Computed values

We ran HSE on the (011) surface plane of BaS3Te (space group Pnma) (outermost layer S, subsurface Ba, from the bulk band edges) and found that its E_vac − E_VBM is 5.26 eV.
When the (110) surface plane of AgGaHg2S4 (space group I-42m) (outermost layer AgGaS2, subsurface S, from the bulk band edges) is calculated with r²SCAN, the E_vac − E_VBM is 5.84 eV.